Task: estimate the r²SCAN result for tetragonal iron tin fluoride FeSnF$_{5}$ (space group I4).
Answer: formation energy -2.4 eV per atom

Q: What does r²SCAN give for tetragonal CuAl$_{2}$PN$_{4}$ (space group I$\bar{4}$2m)?
A: The formation energy is -1.0 eV per atom.

Task: estimate the r2SCAN+U result for FeMoO4Br (space group P4/nmm).
Answer: formation energy -1.6 eV per atom

Task: estimate the PBE result for tetragonal zirconium germanide Zr$_{3}$Ge$_{2}$ (space group P4/mbm).
Answer: formation energy -0.8 eV per atom

Task: estimate the r²SCAN result for Ba4N2Se (space group Cmcm).
Answer: formation energy -1.1 eV per atom

Task: estimate the r2SCAN+U+rVV10 result for rhombohedral lutetium manganese iron oxide LuMnFeO$_{4}$ (space group R3m).
Answer: formation energy -2.6 eV per atom

Q: What does r2SCAN+U give for tetragonal cesium manganese chromium fluoride CsMnCrF$_{6}$ (space group P4$_{1}$22)?
A: The formation energy is -3.1 eV per atom.

Q: What does HSEsol give for tetragonal Cd$_{2}$SiTe$_{4}$ (space group I$\bar{4}$)?
A: The formation energy is -0.3 eV per atom.

Task: estimate the r²SCAN result for Zr5Nb11N4 (space group P4mm).
Answer: formation energy -0.8 eV per atom

Q: What does r2SCAN+D3 give for Ti2CBr2 (space group R-3m)?
A: The formation energy is -1.3 eV per atom.

Q: What does r2SCAN+U give for monoclinic cesium iron titanium oxide CsFeTiO$_{4}$ (space group Cm)?
A: The formation energy is -2.4 eV per atom.

Task: estimate the r2SCAN+U+rVV10 result for monoclinic molybdenum trioxide (space group Pm).
Answer: formation energy -1.8 eV per atom
As measured, MoO3 (Pnma) has a formation enthalpy of -180 kcal/mol.